DFT results

With r2SCAN+U, we obtain for NaCaCoF6 [P-31c] (remark: the magnetic order is undecided) a magnetization M of 0.00 μB per atom.
With r2SCAN+U+rVV10, we obtain for TiW2O7 [P-1] a volumetric mass density of 7.84 g/cm3 and an energy relative to competing phases of 41 meV atom⁻¹.
Calculations on monoclinic Pt$_2$Pd$_2$Mn [C2/m, #12] with r2SCAN yield a highest magnetic moment on any atom of 4.14 Bohr magnetons, a magnetization of 0.00 T, an absolute spin polarisation at the Fermi level of 0.00 % and an E(lowest non-FM order) − E(FM) of -74 meV per magnetic atom.
Calculations on NiTi2NbN5 [P-6m2] with r2SCAN (remark: the magnetic order is undecided) yield a highest magnetic moment on any atom of 0.35 Bohr magnetons, a magnetization of 0.00 T, an absolute spin polarisation at the Fermi level of 0.00 % and an E(lowest non-FM order) − E(FM) of -4 meV per magnetic atom.
With r2SCAN, we obtain for hexagonal NiMn$_2$Ge$_2$ [P$\bar{6}$m2, #187] a volumetric mass density of 7.06 g/cm3, an energy relative to competing phases of 26 meV atom⁻¹, a cohesive energy of 4.01 eV/atom and a density of states at the Fermi level of 0.15 per eV per atom.
Calculations on BiP2O6F [C2221] with r2SCAN+rVV10 yield a volumetric mass density of 4.70 g/cm3, an energy relative to competing phases of 117 meV atom⁻¹ and a cohesive energy of 4.91 eV/atom.
Calculations on triclinic Ba$_2$GeSiP$_4$ [P1, #1] with r2SCAN yield a cell volume per atom of 25.6 Å³/atom.
Calculations on triclinic WTi$_2$CoN$_5$ [P1, #1] with r2SCAN yield a cell volume per atom of 10.6 Å³/atom.
With HSE06, we obtain for rhombohedral MoMn$_6$O$_{12}$ [R$\bar{3}$, #148] a calculated VBM–CBM gap of 2.14 eV.
Calculations on orthorhombic AlCd$_2$AgS$_4$ [Cmmm, #65] with r2SCAN+rVV10 yield a magnetization M of 0.00 μB per atom.
With r2SCAN, we obtain for Ca3MoO5 [P21] a magnetization M of 0.00 μB per atom.
Calculations on Co2MnO5(OH) [Pmn21] with r2SCAN+rVV10 yield a cell volume per atom of 7.9 Å³/atom.
With r2SCAN, we obtain for orthorhombic WHf$_3$N$_6$ [I2$_1$2$_1$2$_1$, #24] a volumetric mass density of 10.82 g/cm3, an energy relative to competing phases of 9 meV atom⁻¹ and a cohesive energy of 7.05 eV/atom.
Calculations on the (21-34) surface of Sc3RhO6 [R-3] with r2SCAN+rVV10 yield a surface formation energy of 1.74 J/m^2.
With r2SCAN, we obtain for cubic Fe$_2$Mn (311) [Fd$\bar{3}$m, #227] a surface formation energy of 1.99 J/m^2.
Calculations on triclinic VRhOF$_4$ [P$\bar{1}$, #2] with r2SCAN+U (remark: the magnetic order is undecided) yield a highest magnetic moment on any atom of 1.53 Bohr magnetons, a magnetization of 0.27 T and an E(lowest non-FM order) − E(FM) of 0.0 meV per magnetic atom.